formula	symmetry	functional	result
B1 Co1 Rh2 Y1	P4/mmm	r2SCAN meta-GGA	site-resolved magnetic moment (Y) -0.07 Bohr magnetons; site-resolved magnetic moment (Co) 1.18 Bohr magnetons; site-resolved magnetic moment (Rh) 0.06 Bohr magnetons; site-resolved magnetic moment (B) -0.05 Bohr magnetons
Y6IrCl10	P-1	r2SCAN+rVV10	site-resolved magnetic moment (Ir) -0.04 Bohr magnetons
Ag1 F12 Na6	R-3	r2SCAN meta-GGA	site-resolved magnetic moment (Ag) 0.96 Bohr magnetons
Gd1 Ir1 K2 O6	Fm-3m	r2SCAN meta-GGA	site-resolved magnetic moment (Gd) 6.81 Bohr magnetons; site-resolved magnetic moment (Ir) -0.72 Bohr magnetons; site-resolved magnetic moment (O) -0.12 Bohr magnetons
B3 F12 Np1	P63/m	r2SCAN+U	site-resolved magnetic moment (Np) 3.57 Bohr magnetons
Co2 Cr1 Ga1	P4/mmm	r2SCAN meta-GGA	site-resolved magnetic moment (Co) 1.01 Bohr magnetons; site-resolved magnetic moment (Cr) 1.58 Bohr magnetons; site-resolved magnetic moment (Ga) -0.05 Bohr magnetons
Fe3Zn4	P63/m	r2SCAN meta-GGA	site-resolved magnetic moment (Fe) 2.76 Bohr magnetons
K2Au2USe4	C2/m	r2SCAN+rVV10	site-resolved magnetic moment (U) 2.04 Bohr magnetons
Cr1 Cu1 Fr2 S4	Fddd	r2SCAN+rVV10	site-resolved magnetic moment (Cu) -0.10 Bohr magnetons; site-resolved magnetic moment (Cr) 1.22 Bohr magnetons; site-resolved magnetic moment (S) -0.05 Bohr magnetons
AuPu(PO4)2	C2/m	r2SCAN meta-GGA	site-resolved magnetic moment (Au) -0.29 Bohr magnetons; site-resolved magnetic moment (Pu) 3.51 Bohr magnetons
C10H24N2NiO6	C2	r2SCAN+rVV10	site-resolved magnetic moment (Ni) 1.66 Bohr magnetons
Cr1 Mn1 S4 Zn1	Imma	r2SCAN meta-GGA	site-resolved magnetic moment (Mn) 3.81 Bohr magnetons; site-resolved magnetic moment (Cr) 2.75 Bohr magnetons
NiCu	Fd-3m	r2SCAN meta-GGA	site-resolved magnetic moment (Ni) 0.47 Bohr magnetons
CoVS2	Pnma	r2SCAN meta-GGA	site-resolved magnetic moment (Co) -1.65 Bohr magnetons; site-resolved magnetic moment (V) 1.58 Bohr magnetons
Ag1 Ni1 Se2	R-3m	r2SCAN meta-GGA	site-resolved magnetic moment (Ni) 0.91 Bohr magnetons
Mn2 Ni5 Pt1	Pbam	r2SCAN meta-GGA	site-resolved magnetic moment (Mn) 3.62 Bohr magnetons; site-resolved magnetic moment (Pt) 0.26 Bohr magnetons
Al1 Mn3	I4/mmm	r2SCAN meta-GGA	site-resolved magnetic moment (Al) -0.10 Bohr magnetons
Ba4 Ni1 O12 Re2	R-3m	r2SCAN+U	site-resolved magnetic moment (Ni) 1.73 Bohr magnetons
Ag3 Ca1 O12 Rh4	Im-3	r2SCAN meta-GGA	site-resolved magnetic moment (Rh) 0.14 Bohr magnetons
NiPd12Cu3	P4/mmm	r2SCAN meta-GGA	site-resolved magnetic moment (Ni) 1.10 Bohr magnetons
Rb3NaCr2Br9	P-3m1	r2SCAN+U+rVV10	site-resolved magnetic moment (Cr) 3.26 Bohr magnetons
Fe3 V1 Zr2	P63/mmc	r2SCAN meta-GGA	site-resolved magnetic moment (Zr) -0.44 Bohr magnetons; site-resolved magnetic moment (V) -1.38 Bohr magnetons; site-resolved magnetic moment (Fe) 2.44 Bohr magnetons
FeNiPt2	Cmmm	r2SCAN meta-GGA	site-resolved magnetic moment (Fe) 3.39 Bohr magnetons; site-resolved magnetic moment (Ni) 0.98 Bohr magnetons; site-resolved magnetic moment (Pt) 0.43 Bohr magnetons
Cl8 Cr3 Li1	R-3m	r2SCAN+U+rVV10	site-resolved magnetic moment (Cr) 3.27 Bohr magnetons